At the r²SCAN shifted to the HSE06 gap with spin–orbit coupling level, tetragonal CsTlPbF4 (I4mm, No. 107) shows an onset of direct absorption at 1 per μm of 3.65 eV, a computed onset above band gap of 0.00 eV, an onset of direct absorption at 10 per μm of 4.45 eV, a direct absorption at 589 nm of 0.00 per μm and an efficiency of an ideal solar cell 0.5 μm thick by direct absorption of 0.7 %.

At the r²SCAN+rVV10 level, orthorhombic Tl2HgCl4 (Pbam, No. 55) shows a band centre from the valence band top (filled shells, Cl 3p) of -2.04 eV.

According to r²SCAN+rVV10, Sr2SiS4 (Pnma) has a mean electron effective mass of 1.10 m_e.

According to r²SCAN+rVV10, hexagonal Tl3OAt (P63/mmc, No. 194) has an electrons per atom (filled shells, At 6p) of 5.1 and a band centre from the valence band top (filled shells, At 6p) of -2.00 eV.

According to r²SCAN, the 197Au Mössbauer spectrum of LaYAuGa (F-43m) has a quadrupole splitting (Au) of 0.00 mm/s.

According to r²SCAN, orthorhombic La2Ga3Si (Fmmm, No. 69) has a formation energy of -0.8 eV/atom.

According to r²SCAN, tetragonal SrAgHg2F8 (I-4m2, No. 119) has an energy above hull of 77 meV/atom, a cohesive energy of 3.18 eV/atom, a density of 7.19 g/cm³ and a formation energy with spin-orbit coupling of -2.121 eV/atom.

According to r²SCAN, Y4Ru3Rh (P4/mmm) has a unscreened plasma energy of free electrons of 6.25 eV, a lowest plasmon of 11.55 eV, a plasmonic quality −ε1/ε2 at 633 nm of 0.17, a sunlight absorbed by an opaque piece of 41 %, a daylight through a 10 nm film of 40 % and a width of hyperbolic range of 0.00 eV.

According to r²SCAN, ilmenite-type cadmium metagermanate has an electron density of states mass of 0.23 m_e, an effective density of conduction states at 300 K of 2.7e+18 per cm³, a distance to the next conduction band of 4.20 eV, a hole mass of 3.0 m_e, a hole density of states mass of 11 m_e and an effective density of valence states at 300 K of 9.4e+20 per cm³.

At the r²SCAN+rVV10 level, monoclinic C4H16ClN8NpO6 (C2/c, No. 15) shows a magnetisation of 0.068 T.

At the r²SCAN level, tetragonal Mg2AgAu9 (P4/mmm, No. 123) shows a mean Bader basin volume (Mg) of 5.6 Å³, a mean Bader basin volume (Ag) of 15.3 Å³ and a mean Bader basin volume (Au) of 20.2 Å³.

At the r²SCAN+rVV10 level, rhombohedral Na2ReCl6 (R-3, No. 148) shows a distance to the next valence band of its spin of 0.11 eV.

At the r²SCAN level, rhombohedral Sc4C2F (R-3m, No. 166) shows a bulk modulus of 96 GPa.

At the r²SCAN level, hexagonal MnAuGa (P-6m2, No. 187) shows an electrons per atom (filled shells, Mn 3d) of 5.5, a band centre from the Fermi level (filled shells, Mn 3d) of -3.44 eV, an electrons per atom (filled shells, Au 5d) of 9.6, a band centre from the Fermi level (filled shells, Au 5d) of -5.42 eV, an electrons per atom (filled shells, Ga 4s) of 1.3 and a band centre from the Fermi level (filled shells, Ga 4s) of -6.96 eV.

According to r²SCAN, tetragonal ZrNb2Mo (P4/mmm, No. 123) has a reflectance (450 nm) of 59 %, a reflectance (550 nm) of 59 %, a reflectance (633 nm) of 63 % and a reflectance (650 nm) of 64 %.

At the r²SCAN level, monoclinic K2LiBS3 (C2, No. 5) shows a nearest neighbours (B–S) of 1.81 Å, a nearest neighbours (Li–S) of 2.35 Å and a nearest neighbours (K–S) of 3.14 Å.